First-principles data

* ordered InP0.2As0.6Sb0.2 in C2, monoclinic: PBEsol+D3(BJ) computed highest occupied to lowest unoccupied eigenvalue gap 0.000 eV
* I6InY, point defect V_Y^× in a sheet, calculated in a cell of 32 atoms: WC computed highest occupied to lowest unoccupied eigenvalue gap 0.496 eV
* La2NiO6Zn in C2/m, monoclinic, point defect V_O^× (5-fold site), calculated in a cell of 40 atoms: HSE06 (remark: doubtful: a hybrid seldom loses a moment, so this one has probably kept a false state from its start) computed highest occupied to lowest unoccupied eigenvalue gap 0.117 eV, net spin magnetization integrated over the cell 0.000 Bohr magnetons, largest atomic spin magnetic moment 0.790 Bohr magnetons
* Ge11C in C2, neutral Ge vacancy (site 3 of 6), 24-atom cell: PBEsol computed highest occupied to lowest unoccupied eigenvalue gap 0.000 eV
* Ge6SSe2Te3 in P1, triclinic, point defect Se_Ge^× (next to 1 S, 4 Se and 1 Te), calculated in a cell of 24 atoms: WC computed highest occupied to lowest unoccupied eigenvalue gap 0.000 eV
* Sr2ZnPBi in Cmc21: vdW-DF3-opt1 computed highest occupied to lowest unoccupied eigenvalue gap 0.000 eV
* In3PSb2 in P3m1, trigonal, point defect V_In^× (site 5 of 6), calculated in a cell of 36 atoms: r2SCAN+rVV10 computed highest occupied to lowest unoccupied eigenvalue gap 0.000 eV
* ordered In0.375Ga0.125Al0.5Sb in Pm, monoclinic, point defect V_Sb^× (site 3 of 8), calculated in a cell of 32 atoms: HSE06 computed highest occupied to lowest unoccupied eigenvalue gap 0.000 eV
* ScGa4Al3N8 in Cm, neutral Ga vacancy (site 4 of 4), 32-atom cell: HSE06 (remark: doubtful) computed highest occupied to lowest unoccupied eigenvalue gap 0.398 eV
* ordered Sn0.3125Ge0.125Si0.5625 in P1, triclinic: r2SCAN computed highest occupied to lowest unoccupied eigenvalue gap 0.000 eV
* gadolinium pyrosilicate in C2/m, monoclinic, point defect Sb_Si, substitution level 1/6: HSE06 computed highest occupied to lowest unoccupied eigenvalue gap 1.929 eV, net spin magnetization integrated over the cell 43 Bohr magnetons, largest atomic spin magnetic moment 6.935 Bohr magnetons
* silica in C2/c, monoclinic, point defect Br_O (site 1 of 3), dopant: Br, 8.33%: HISS computed highest occupied to lowest unoccupied eigenvalue gap 3.214 eV, net spin magnetization integrated over the cell 1 Bohr magnetons, largest atomic spin magnetic moment 0.144 Bohr magnetons
* SrO2 in Cmcm, Sc substituting for Sr, 1 in 16: HSE06 computed highest occupied to lowest unoccupied eigenvalue gap 2.518 eV, net spin magnetization integrated over the cell 1 Bohr magnetons, largest atomic spin magnetic moment 0.789 Bohr magnetons
* tantalum dioxyfluoride in Imma, orthorhombic, point defect Ti_Ta, substitution level 1/8: PBEsol0 (remark: doubtful: the cell isn't fully relaxed) computed highest occupied to lowest unoccupied eigenvalue gap 0.000 eV, net spin magnetization integrated over the cell 1 Bohr magnetons, largest atomic spin magnetic moment 0.266 Bohr magnetons
* hexagonal LiO in P63/mmc, As substituting for O, 25% As: HSEsol computed highest occupied to lowest unoccupied eigenvalue gap 0.000 eV, net spin magnetization integrated over the cell 0.919 Bohr magnetons, largest atomic spin magnetic moment 0.441 Bohr magnetons
* Ga2In5Sb7 in I-4m2, tetragonal, point defect Bi_Sb (site 3 of 4), substitution level 1/14: HSE06 computed highest occupied to lowest unoccupied eigenvalue gap 0.171 eV
* BaFe2P2O8 in R-3, Ge substituting for P, 1 in 8: vdW-DF-cx computed highest occupied to lowest unoccupied eigenvalue gap 0.000 eV
* In4Ga3AlSb8 in Pm, neutral Sb vacancy (site 2 of 8), 32-atom cell: rSCAN computed highest occupied to lowest unoccupied eigenvalue gap 0.000 eV
* chalcopyrite zinc tin nitride, point defect As_N, substitution level 1/16: AM05 computed highest occupied to lowest unoccupied eigenvalue gap 0.000 eV
* Ba3MnO9Sn2 in P-3m1, trigonal, point defect V_Sn^×, calculated in a cell of 30 atoms: HSE06 computed highest occupied to lowest unoccupied eigenvalue gap 0.719 eV, net spin magnetization integrated over the cell 6 Bohr magnetons, largest atomic spin magnetic moment 2.932 Bohr magnetons
* Sb2SnTe4 in R-3m, rhombohedral, vanadium substituting for Sb, substitution level 1/8: rVV10 computed highest occupied to lowest unoccupied eigenvalue gap 0.000 eV
* Cd3Zn2Se4Te in Imm2, neutral Te-on-Cd antisite (next to 2 Se and 2 Te), 30-atom cell: HSE06 (remark: doubtful: the moment doesn't fit the electron count, so bands are partly filled on this k-mesh) computed highest occupied to lowest unoccupied eigenvalue gap 0.000 eV, net spin magnetization integrated over the cell 1 Bohr magnetons, largest atomic spin magnetic moment 0.316 Bohr magnetons
* Sb2SeTe2 in P-1, triclinic, point defect V_Sb^× (next to 2 Se and 4 Te), calculated in a cell of 30 atoms: rev-vdW-DF2 computed highest occupied to lowest unoccupied eigenvalue gap 0.000 eV
* ordered Ga0.875Al0.125Sb in Cm, monoclinic: PBEsol computed highest occupied to lowest unoccupied eigenvalue gap 0.094 eV